Q: What does r2SCAN+rVV10 give for tetragonal CsMnF4 (space group P4/n, tetragonal) (remark: the magnetic order is undecided)?
A: The net magnetization is 0.67 Bohr magnetons per atom.

Q: What does DFT-r2SCAN give for tetragonal LaAsO4 (space group I41/amd, tetragonal)?
A: The net magnetization is 0.00 Bohr magnetons per atom.

Q: What does DFT-HSE06 give for Ag2BaSnS4 (space group I-42m)?
A: The net magnetization is 0.00 Bohr magnetons per atom.

Q: What does DFT-r2SCAN give for triclinic LiSrC2N (space group P1, triclinic)?
A: The net magnetization is 0.00 Bohr magnetons per atom.